First-principles data

A (100)-oriented surface of Fe-Pt compound Fe₈Pt (space group I4/mmm, tetragonal) (d_slab = 4.3 Å) was studied in DFT (PBEsol), where its workfunction equals 4.00 eV.

Within DFT (PBEsol), B2 AlSc is found to have a theoretical energy band gap of 0.00 eV.

Within r2SCAN meta-GGA, neutral Ni on the Fe site (NiFe) (next to 4 Ni, 4 Pd and 4 Pt) in Fe-Pt-Pd-Ni compound Fe₂Pt₂PdNi₃ (space group P4mm, tetragonal) (32-atom simulation cell, with respect to the elemental phases) is found to have an energy of formation of 0.59 eV.

AlZnAsSe (space group R3m, rhombohedral) was studied in HSE06 hybrid DFT, where its theoretical energy band gap equals 2.38 eV.

Within DFT (PBEsol), the zinc tin arsenide Zn₂SnAs₃ (space group Cc, monoclinic) is found to have a DOS within ~0.4 eV of EF of 0.380 states/eV per atom.

Zn4Cd2SnO8 (space group I4/mmm) was studied in DFT (PBEsol), where its atomic volume equals 11.9 A^3/atom.

A neutral Si-site vacancy (VSi) (3-fold site) in yttrium gold silicide Y₂Au₂Si₃ (space group P2₁/m, monoclinic) (28-atom simulation cell) was studied in HSE06 hybrid DFT, where its DOS within ~0.4 eV of EF equals 0.250 states/eV per atom.

Hg substituting for In in CaInCl3 (space group Cmcm) (1 in 6) was studied in r2SCAN+rVV10, where its total spin moment per cell equals 1 μB and its largest local magnetic moment (spin contribution) equals 0.478 μB.

Within HSE06 hybrid DFT, neutral In on the Ag site (InAg) (site 2 of 2) in Sr-Ag-In compound Sr₅Ag₂In (space group Fmmm, orthorhombic) (32-atom simulation cell, with respect to the elemental phases) (remark: doubtful: it includes the strain energy of another functional's geometry) is found to have an energy of formation of -0.25 eV.

the tantalum tungsten molybdenum nitride TaW₄MoN₆ (space group P3m1, trigonal) was studied in rev-vdW-DF2, where its DOS within ~0.4 eV of EF equals 0.669 states/eV per atom.

Within DFT (PBEsol), a (100)-oriented surface of cesium gold bromide Cs₂AuBr₇ (space group I4/mmm, tetragonal) (d_slab = 8.0 Å) is found to have an E_vac − E_CBM of 4.99 eV.

Within MACE-MPA-0 (machine-learned potential), a (11-20)-oriented surface of Mg-Ir-Ag compound Mg₆Ir₂Ag (space group P-3m1, trigonal) (d_slab = 6.8 Å) is found to have a γ_surf of 1.00 J m-2.

Within MACE-MPA-0 (machine-learned potential), the Ti-Ta-Nb compound TiTaNb₃ (space group C2/m, monoclinic) (remark: without LO-TO splitting) is found to have a highest optical phonon frequency at Γ of 211 cm-1.

A neutral In-site vacancy (VIn) in HInO₂ (space group P2₁3, cubic) (64-atom simulation cell) was studied in r2SCAN meta-GGA, where its total spin moment per cell equals 3 μB and its largest local magnetic moment (spin contribution) equals 0.732 μB.

Neutral Te on the Nb site (TeNb) in zirconium niobium telluride ZrNbTe₄ (space group C2/m, monoclinic) (36-atom simulation cell) was studied in rVV10, where its DOS within ~0.4 eV of EF equals 0.543 states/eV per atom.

A Na-on-Mo substitution (NaMo) in 2H-molybdenum disulfide (space group P6₃/mmc, hexagonal) (1 out of 18) was studied in vdW-DF2 (remark: doubtful: the moment doesn't fit the electron count, so bands are partly filled on this k-mesh), where its total spin moment per cell equals 1.112 μB and its largest local magnetic moment (spin contribution) equals 0.136 μB.